Simulation summary

[HSE06] B₂BaO₆Sc (R3̄), neutral Sc antisite on the Ba site (Sc_Ba), supercell of 40 atoms: DOS within ~0.4 eV of EF = 0.434 states/eV per atom
[PBEsol] Ag4CuPd5 (Amm2): DOS within ~0.4 eV of EF = 0.674 states/eV per atom, energy of mixing ΔE_mix (reference states: Ag₂Cu₃ and Ag₂Pd₃, both in space group I4/mmm) = -27.13 meV/atom
[LDA] Cu₉In₂Sc (C2/m): DOS within ~0.4 eV of EF = 0.474 states/eV per atom
[r2SCAN] IrNbSr (P4/nmm), W on the Nb site (W_Nb), 1/8 substitution: DOS within ~0.4 eV of EF = 0.744 states/eV per atom
[HSE06] AuInPdY (F4̄3m), neutral Y antisite on the In site (Y_In), supercell of 32 atoms: DOS within ~0.4 eV of EF = 0.396 states/eV per atom
[LDA] Mg₁₅Sc (P6̄m2), Zn on the Mg site (Zn_Mg) (site 3 of 5), 1/45 substitution: DOS within ~0.4 eV of EF = 0.504 states/eV per atom
[HSE12] GeNbTi (P4/nmm), Mn on the Ti site (Mn_Ti), 1/8 substitution: DOS within ~0.4 eV of EF = 0.421 states/eV per atom
[SCAN+rVV10] La₂PSr (Cm), neutral P-site vacancy (V_P), supercell of 36 atoms: DOS within ~0.4 eV of EF = 1.306 states/eV per atom
[SG4] AgMg₃Y₄ (P4/mmm): DOS within ~0.4 eV of EF = 1.014 states/eV per atom
[LAK] AlNb₆Sn (Pm3̄): DOS within ~0.4 eV of EF = 1.162 states/eV per atom
[r2SCAN+rVV10] Al₃NiPtRh (P4mm): DOS within ~0.4 eV of EF = 0.366 states/eV per atom
[OFR2] Ba₂P₂Sc (C2/c): DOS within ~0.4 eV of EF = 0.617 states/eV per atom
[r2SCAN] NbOSc₃ (Pm3̄m), neutral O-site vacancy (V_O), supercell of 40 atoms: DOS within ~0.4 eV of EF = 1.026 states/eV per atom
[vdW-DF3-opt2] BaLaCuO4 (I4mm), Cd substituting for Cu, 1 in 5 (remark: doubtful: the average over energy may be far from the value at the Fermi level itself, and can even change the other way): DOS within ~0.4 eV of EF = 0.285 states/eV per atom
[HISS] PtNi3Si4 (P21/m): DOS within ~0.4 eV of EF = 0.186 states/eV per atom
[v2-sregTM] GaNTi₂ (P6₃/mmc): DOS within ~0.4 eV of EF = 0.430 states/eV per atom